Computed values

When a (100)-oriented PtPd₃Ni₄ surface (#139) (9.4 Å film) is calculated with r2SCAN, the mean distance to the nearest neighbour is 2.555 Å, the distance between the film's outermost nuclei is 7.776 Å and the shortest distance between two atoms is 2.494 Å. When the (10-10) surface of Rh2NiZn3 (P-3m1) (3.6 Å film) is calculated with HSE12s, the density of states within about 0.2 eV of the Fermi level is 0.317 states/eV per atom. When Ga substituting for Si in Zn2GeSiAs4 (I-42m) (1 in 4) is calculated with r2SCAN+SOC, the substitution energy is -0.3 eV. When TlLaInCuCl₆ (#146) is calculated with HSE06, the computed band gap is 2.9 eV. We ran r2SCAN on RbGeO₆I (#149) and found that its lattice constant a is 5.035 Å and its lattice constant c is 6.431 Å. When an ultrathin sheet of NaH₃O₂ (#61) (2 layers) is calculated with rVV10 (remark: doubtful: two programs disagree under rVV10), the electron effective mass is 0.59 m_e. When a (110)-oriented HfAuAg surface (#123) (7.5 Å film) is calculated with SOGGA, the density of states within about 0.2 eV of the Fermi level is 0.626 states/eV per atom. When a neutral Cd monovacancy (next to 3 S and 1 Te) in Mg₃Cd₃STe₅ (#156) (48-atom cell) is calculated with RS-DDH (remark: doubtful: the moment doesn't fit the electron count, so bands are partly filled on this k-mesh), the computed widest gap near the Fermi level is 1.633 eV, the computed gap between filled and empty levels is 0.000 eV, the net spin moment of the cell is 1 μB and the largest spin moment on one atom is 0.525 μB. When neutral N at an interstitial site in Hf₄GeC₂Bi (#187) (32-atom cell, from the pure elements) is calculated with PBEsol (remark: doubtful), the formation energy is -0.8 eV. We ran r2SCAN on a neutral Ge monovacancy (site 6 of 6) in Sn₄Ge₃ (#1) (28-atom cell) and found that its mean outward shift of the defect site's first shell of neighbours is -0.408 Å and its largest shift of a host atom is 0.532 Å. When Y₃NiTe (#11) is calculated with r2SCAN, the formation energy is -0.8 eV/atom. When a (001)-oriented ZnAs₂ surface (#96) (4.8 Å film) is calculated with PBEsol+U, the electron affinity is 3.6 eV.